gaseous AlH3(thf), name: trihydrido(tetrahydrofuran)aluminium by ωB97M-V without VV10//ωB97X-D3(BJ) → dipole moment μ 5.97 D
gaseous Pt(SiH2CH3)(CH3)(cod), cod: 1,5-cyclooctadiene by ωB97X-D3(BJ) → μ 4.71 D
gaseous Cr(acnac)3, acnac: 4-methylamino-3-penten-2-onato by PBE0-D3(BJ) → μ 2.22 D, energy of the highest occupied molecular orbital -5.17 eV, calculated frontier orbital energy gap 4.17 eV, ZPVE 1215.1 kJ mol⁻¹, standard entropy S° at 298 K 780 J/(mol K), strongest IR band position (harmonic) 1574 1/cm
gaseous Mo(C7H7O2)(allyl)(CO)2 (C7H7O2 has SMILES COC([O-])=C1C=CC=C1), from the crystal with space group C2/c, 4 formula units per primitive cell by rev-vdW-DF2 → μ 3.49 D, mean Mo–C bond distance 2.263 Å
gaseous PHCl2, name: dichlorophosphine by ωB97M-V without VV10//ωB97X-D3(BJ) → dipole moment μ 1.20 D, mean static electronic polarizability ⟨α⟩ 8.27 Å^3
gaseous [ZnMe(NEtMe)]2 by PBE0-D3(BJ) → μ 0.06 D, energy of the highest occupied molecular orbital -6.04 eV, calculated frontier orbital energy gap 5.71 eV, ZPVE 765.3 kJ mol⁻¹, standard entropy S° at 298 K 612 J/(mol K), strongest IR band position (harmonic) 2975 1/cm
gaseous Cu(nacnac)(SMe2), nacnac: N,N'-dimethyl-2,4-pentanediiminato by PBE0-D3(BJ) → μ 3.23 D, energy of the highest occupied molecular orbital -4.77 eV, calculated frontier orbital energy gap 4.41 eV, ZPVE 711.3 kJ mol⁻¹, standard entropy S° at 298 K 570 J/(mol K), strongest IR band position (harmonic) 1541 1/cm
an isolated pair of neutral C and Ag atoms, lowest electronic state found, positive if the Ag end is positive by scalar-relativistic r2SCAN → dipole moment with the atoms 0.15 Å apart -0.35 D, dipole moment with the atoms 0.2 Å apart 0.13 D, dipole moment with the atoms 0.25 Å apart 0.29 D, dipole moment with the atoms 0.3 Å apart 0.22 D, dipole moment with the atoms 0.35 Å apart -0.09 D, dipole moment with the atoms 0.4 Å apart -0.60 D